With DFT-r2SCAN, we obtain for the point defect Fe_Ge in cubic Hf₄Co₇Ge₆ in Im3̄m (sublattice concentration 1/12) (remark: doubtful) a DOS within ~0.4 eV of EF of 0.332 states/eV per atom, a spin polarization near the Fermi level of 6.08 %, a M_tot per cell of 4.007 Bohr magnetons and a maximum atom-resolved spin moment of 2.933 Bohr magnetons.